compound, symmetry, system, method, density of states within about 0.4 eV of the Fermi level [states/eV per atom]
Co2HfSi2, I4/mmm, "Hf-site Ca, 1/5 substitution", MS-B86bl, 0.447
TiMo3Te8, Pmm2, "Bi substituting for Te (site 3 of 4), 1 in 16", r2SCAN+rVV10, 0.388
Pt3In7, Im-3m, "Al substituting for Pt, 1 in 12", r2SCAN+rVV10, 0.203
Ta6Al7, R-3m, -, HISS, 0.490
La4PdNi, P4/mcc, "neutral La vacancy, periodic cell with 24 atoms", r2SCAN, 1.076
Ru9Ir7, P3m1, "Ru-site Au (site 8 of 9), with 11.1% gold", PBEsol, 0.900
Ca6Ag16N, Im-3m, -, r2SCAN+SOC, 0.355
La2Rh3Zn, R-3m, "Zn-site Cu, 1/4 substitution", LDA, 0.512
Ti2RuAl3, P6_3/mmc, "neutral Al vacancy, periodic cell with 36 atoms", r2SCAN, 0.844
YPtAg, P2_1/m, -, HSE06, 0.392
CoPd3Si4, Pm, "Co-site Ni, 1/4 substitution", r2SCAN+rVV10, 0.255
MgCoGe, P4/nmm, "Co-site Ir, 1/8 substitution", PBEsol, 0.574